Computed values

Q: What does r2SCAN, from the Fermi surface give for Mo<sub>2</sub>VB<sub>4</sub> (Immm, orthorhombic)?
A: The mean plasma frequency is 5.75 eV.

Q: What does r2SCAN+rVV10 give for Zr(OH)<sub>2</sub>F<sub>2</sub>·5H<sub>2</sub>O (P-1, triclinic)?
A: The volume is 8.2 Å³/atom.

Q: What does r2SCAN give for IrSbAs (P2<sub>1</sub>/c, monoclinic) (remark: without LO-TO splitting)?
A: The highest zone-center phonon is 255 cm-1.

Task: estimate the r2SCAN result for TiYbN<sub>2</sub> (R-3m, rhombohedral).
Answer: bulk modulus 219 GPa